tin at a coherent Σ3 (111)[1-10] twin boundary in face-centered cubic iridium, GB solute coverage = 1.3 atoms nm⁻² by r2SCAN (remark: this method missed its lab check) → energy change on moving the solute from its most stable bulk Ir site to the most stable segregation site (negative if bound) -0.10 eV
Pd2Si (space group P-62m), Bi migration by the vacancy mechanism, on Pd's site, paired with a vacancy of Pd by PBEsol on r²SCAN geometries (remark: the same calculation in r2SCAN missed its lab check) → activation energy of diffusion at a fixed vacancy concentration 0.89 eV
carbon (space group Fd-3m), substitutional Be, charge 0, spin 1, about Cs symmetry, nucleus: C with 4 C at 1.50 to 1.55 Å, 1.5 Å from the atom with the most spin, mean of 2 alike, the higher in isotropic coupling's size of 2 such by DD-PBE0 on HSE06 geometries → isotropic ¹³C hyperfine coupling constant -4.63 MHz, ¹³C anisotropic hyperfine parameter b (A∥ = a + 2b) 1.40 MHz, Voronoi spin population of the atom 0.011 electrons
amorphous In-Zn oxide (In:Zn = 2:1), O atom (bonded to 4 In; 3.53 Å from the defect) (the lower in coupling of 2 such) at interstitial H (charge +1; as a hydroxyl; nearest metals In at 2.6 Å, In at 2.7 Å, In at 2.8 Å, In at 2.9 Å and In at 3.0 Å) by HSE06 on r²SCAN geometries (remark: such values missed their lab check; a learned potential made the glass) → ¹⁷O quadrupole coupling C_Q (eQV_zz/h) 1.26 MHz